When Ti2AgAl3 [Cmmm] is calculated with r2SCAN meta-GGA, the near-Fermi-level density of states (DOS, window half-width ≈ 0.2 eV) is 0.452 states/eV per atom.
We ran HSE06 hybrid DFT on Cd2Be4S5Se [R3m, No. 160] and found that its computed bandgap is 2.93 eV.
When SnCd3SSe3 [R3m] (at 1.5 GPa) is calculated with r2SCAN meta-GGA, the lowest optical phonon frequency at Γ (imaginary shown as negative) is 51.06 cm⁻¹.
When Mn8B3C [P422] is calculated with HSE06 hybrid DFT, the V/N is 8.3 Å3/atom.
We ran r2SCAN meta-GGA on In5B2AsSb6 [R3m, No. 160] and found that its lowest optical phonon frequency at Γ (imaginary shown as negative) is 21.86 cm⁻¹.
When Rb2Sn2PSb [P3m1, No. 156] is calculated with DFT (PBEsol), the C13 is 15.57 GPa, the C33 is 40.11 GPa, the C44 is 15.92 GPa, the Hill-averaged Poisson ratio is 0.254, the polycrystalline longitudinal sound velocity is 3.196 km/s and the transverse acoustic velocity vT in polycrystalline form is 1.835 km/s.
When SnPbS4 [P21/c, No. 14] is calculated with rev-vdW-DF2 (remark: doubtful: it includes the strain energy of another functional's geometry), the alloy formation enthalpy from the Pa-3 parent compounds PbS2 and SnS2 is -0.616 meV/atom.
When Hf4PdCu [P4/mmm, No. 123] is calculated with SevenNet-0 (machine-learned potential), the C44 is 21.63 GPa, the Hill-averaged Poisson ratio is 0.412, the polycrystalline longitudinal sound velocity is 3.576 km/s, the transverse acoustic velocity vT in polycrystalline form is 1.382 km/s and the Debye temperature derived from elastic moduli is 173.9 K.
When ZrGeO4 [I-4m2, No. 119] is calculated with SCAN0, the computed direct band gap is 6.265 eV.
When MgScIrNi [F-43m, No. 216] is calculated with mBEEF, the near-Fermi-level density of states (DOS, window half-width ≈ 0.2 eV) is 0.380 states/eV per atom and the average Fermi velocity is 4.252 10⁵ m/s.
When MgInBr2Cl [P4/mmm] is calculated with DFT (PBEsol), the V/N is 26.9 Å3/atom.
We ran PBEsol+SOC on TiAu2Cu [P4mm, No. 99] and found that its net magnetization is 0.17 Bohr magnetons per atom.
We ran r2SCAN meta-GGA on ZrNbPd2Ga2 [Pm, No. 6] and found that its mass per unit volume is 9.163 g/cm^3, its average nearest-neighbour interatomic distance is 2.681 angstrom, its average bond length from Nb to its 12 closest atoms is 2.913 angstrom and its average bond length from Zr to its 12 closest atoms is 2.912 angstrom.
We ran DFT (PBEsol) on Zr2N [P-3m1, No. 164] and found that its lowest optical phonon frequency at Γ (imaginary shown as negative) is 145.0 cm⁻¹.
We ran r2SCAN+D3(BJ) on Zr3SeS2H3Cl3 [Cm, No. 8] and found that its computed bandgap is 2.32 eV.
We ran DFT (PBEsol) on orthorhombic LaYO3 (+1.2% biaxial strain in the (001) plane) and found that its strain-induced change in total energy is 2.991 meV/atom and its average in-plane stress (tensile positive) is 2.637 GPa.